Calculated properties

Me-amd* + SiCl* formation from SiClN(C(CH3)(NCH3))(CH3)* on (111)-oriented, Si-terminated NiSi2, Me-amd: N,N'-dimethylacetamidinate; RPBE//rev-vdW-DF2; activation barrier from the adsorbed reactant 0.86 eV
CHNH2* → CHNH* + H* on the Mo/Si-terminated (110) surface of tetragonal MoSi2; RPBE//rev-vdW-DF2; activation barrier from the adsorbed reactant 1.11 eV
CH3C(CH3)OH(ads) → CH3C(CH3)O(ads) + H(ads) on the Rh(111) surface; optB88-vdW//rev-vdW-DF2 (remark: the same calculation in rev-vdW-DF2 missed its lab check); activation barrier from the adsorbed reactant 0.74 eV
CH3CO(ads) → CH3C(ads) + O(ads) on the Mo(321) surface; optB88-vdW//rev-vdW-DF2 (remark: the same calculation in rev-vdW-DF2 missed its lab check); activation barrier from the adsorbed reactant 0.22 eV
cleavage of fluorine from surface-bound WF6, with WF5 and F both staying adsorbed, on tetragonal WSi2(112) terminated by silicon; rev-vdW-DF2 (remark: this method missed its lab check; the saddle is mainly another motion than the bond's breaking); activation barrier from the adsorbed reactant 0.08 eV; energy of the transition state relative to the gas-phase reactant -0.89 eV
the reaction SiHCH3* → CH3* + SiH* on Si-terminated NbSi2(10-12); r2SCAN+rVV10//rev-vdW-DF2 (remark: the same calculation in rev-vdW-DF2 missed its lab check); activation barrier from the adsorbed reactant 1.16 eV
reaction Al(N(CH3)2)2(iPr-amd)* → Al(N(CH3)2)2* + iPr-amd* on Al-terminated θ-CuAl2(001), iPr-amd: N,N'-diisopropylacetamidinate; rev-vdW-DF2 (remark: this method missed its lab check; the surface itself rearranges; a much lower path may exist; DFT didn't follow the whole path); activation barrier from the adsorbed reactant 2.18 eV; energy of the transition state relative to the gas-phase reactant -0.04 eV
the reaction Al(CH3CH(CH2)CH3)3Cl* → Al(CH3CH(CH2)CH3)3* + Cl* on Al-terminated Al3Ta(110); r2SCAN+rVV10//rev-vdW-DF2 (remark: the same calculation in rev-vdW-DF2 missed its lab check); activation barrier from the adsorbed reactant 0.56 eV
reaction AlCpI2* → AlI2* + (Cp)* on Al/Ni-terminated NiAl(110); RPBE//rev-vdW-DF2; activation barrier from the adsorbed reactant 0.54 eV; energy of the transition state relative to the gas-phase reactant 0.21 eV
CH3C(C)CH(ads) → CH2C(C)CH(ads) + H(ads) on the Ru(10-15) surface; optB88-vdW//rev-vdW-DF2 (remark: the same calculation in rev-vdW-DF2 missed its lab check); activation barrier from the adsorbed reactant 0.89 eV
AlHF* → AlH* + F* on the Al-terminated Al3Ti(110) surface; rev-vdW-DF2 (remark: this method missed its lab check); activation barrier from the adsorbed reactant 0.52 eV
reaction AlCpCl* → AlCl* + (Cp)* on Al/Ir-terminated IrAl(110); optB88-vdW//rev-vdW-DF2 (remark: the same calculation in rev-vdW-DF2 missed its lab check); activation barrier from the adsorbed reactant 0.38 eV